{"compound": "Sc₂CrVO₆", "space_group": "R3, no. 146", "method": "DFT-HSE06", "electronic contribution to the dielectric constant": 4.67, "index of refraction": 2.16, "birefringence": 0.047, "sub-gap reflectivity R": 0.135, "αel [Å³ per formula unit]": 14.1}
{"compound": "SrNi₄O₈", "space_group": "R3̄m, no. 166", "method": "PBEsol+U", "electronic contribution to the dielectric constant": 6.52, "ionic permittivity": 3.95, "index of refraction": 2.55, "birefringence": 1.094, "sub-gap reflectivity R": 0.191, "αel [Å³ per formula unit]": 25.6}
{"compound": "BaSr₂Bi₂", "space_group": "P3̄m1, no. 164", "method": "DFT-HSE06", "electronic contribution to the dielectric constant": 7.87, "index of refraction": 2.81, "birefringence": 0.118, "sub-gap reflectivity R": 0.225, "αel [Å³ per formula unit]": 36.4}
{"compound": "tavorite-type iron fluorosulfate", "space_group": "C2/c, no. 15", "method": "r2SCAN+U and HSE06", "electronic contribution to the dielectric constant": 3.14, "ionic permittivity": 6.33, "index of refraction": 1.77, "birefringence": 0.096, "sub-gap reflectivity R": 0.078, "αel [Å³ per formula unit]": 8.25}
{"compound": "La₃AgSiSe₇", "space_group": "P6₃, no. 173", "method": "DFT-r2SCAN", "electronic contribution to the dielectric constant": 7.49, "ionic permittivity": 8.22, "index of refraction": 2.74, "birefringence": 0.028, "sub-gap reflectivity R": 0.216, "αel [Å³ per formula unit]": 51.3}
{"compound": "CuCd(AsO₄)(OH)", "space_group": "Pnma, no. 62", "method": "DFT-HSE06", "electronic contribution to the dielectric constant": 3.53, "index of refraction": 1.88, "birefringence": 0.020, "sub-gap reflectivity R": 0.093, "αel [Å³ per formula unit]": 10.8}
{"compound": "CuTi₂O₅", "space_group": "C2/c, no. 15", "method": "r2SCAN and HSE06", "electronic contribution to the dielectric constant": 5.34, "ionic permittivity": 20.8, "index of refraction": 2.31, "birefringence": 0.093, "sub-gap reflectivity R": 0.157, "αel [Å³ per formula unit]": 11.9}
{"compound": "BaHfSi₃O₉", "space_group": "P6̄c2, no. 188", "method": "DFT-r2SCAN", "electronic contribution to the dielectric constant": 2.82, "ionic permittivity": 5.81, "index of refraction": 1.68, "birefringence": 0.003, "sub-gap reflectivity R": 0.064, "αel [Å³ per formula unit]": 17.9}
{"compound": "Ba₂ZnSbN", "space_group": "P2₁/m, no. 11", "method": "DFT-HSE06", "electronic contribution to the dielectric constant": 7.98, "index of refraction": 2.82, "birefringence": 0.571, "sub-gap reflectivity R": 0.228, "αel [Å³ per formula unit]": 23.6}
{"compound": "Zn₂SiO₄ (zinc silicate)", "space_group": "R3̄, no. 148", "method": "DFT-HSE06", "electronic contribution to the dielectric constant": 2.82, "index of refraction": 1.68, "birefringence": 0.029, "sub-gap reflectivity R": 0.064, "αel [Å³ per formula unit]": 7.84, "measured": "refractive index = 1.69 (willemite, at 589 nm), size of the birefringence = 0.03 (willemite, at 589 nm)"}
{"compound": "Na₆Be₈O₁₁", "space_group": "P1̄, no. 2", "method": "DFT-HSE06", "electronic contribution to the dielectric constant": 2.44, "index of refraction": 1.56, "birefringence": 0.047, "sub-gap reflectivity R": 0.048, "αel [Å³ per formula unit]": 19.8}
{"compound": "CaZnSi₃O₈", "space_group": "P1̄, no. 2", "method": "DFT-r2SCAN", "electronic contribution to the dielectric constant": 2.63, "ionic permittivity": 3.54, "index of refraction": 1.62, "birefringence": 0.028, "sub-gap reflectivity R": 0.056, "αel [Å³ per formula unit]": 14.2}
{"compound": "Sr5(PO4)3Br", "space_group": "P63/m", "method": "DFT-r2SCAN", "electronic contribution to the dielectric constant": 2.88, "ionic permittivity": 6.94, "index of refraction": 1.70, "birefringence": 0.009, "sub-gap reflectivity R": 0.067, "αel [Å³ per formula unit]": 28.7}
{"compound": "GaAl₃O₆", "space_group": "R3̄, no. 148", "method": "DFT-HSE06", "electronic contribution to the dielectric constant": 3.23, "index of refraction": 1.80, "birefringence": 0.013, "sub-gap reflectivity R": 0.081, "αel [Å³ per formula unit]": 8.95}
{"compound": "Sr7CaTi8O24", "space_group": "Pm-3m", "method": "DFT-r2SCAN", "remark": "has imaginary modes", "electronic contribution to the dielectric constant": 5.63, "index of refraction": 2.37, "birefringence": 0.000, "sub-gap reflectivity R": 0.166, "αel [Å³ per formula unit]": 68.8, "ωLO,max [cm⁻¹]": 787}
{"compound": "CaFe2O4-type strontium indate", "method": "DFT-HSE06", "electronic contribution to the dielectric constant": 3.99, "index of refraction": 2.00, "birefringence": 0.049, "sub-gap reflectivity R": 0.111, "αel [Å³ per formula unit]": 11.1}